DFT results

r2SCAN+rVV10 predicts that InBiSe (space group P21/m) has a conduction-band effective mass of 0.13 mₑ.

PBEsol predicts that ZrAgGa2 intermetallic (space group No. 123) (under biaxial strain of +3% in the (001) plane) has a volume per atom of 17.6 Å^3/atom.

r2SCAN+rVV10 gives Ca3YLu2Ir6 intermetallic (space group No. 65) a volume per atom of 19.0 Å^3/atom.

MN12-SX gives Zr3TeS3Se2 (space group No. 8) a calculated band-gap energy of 0.71 eV.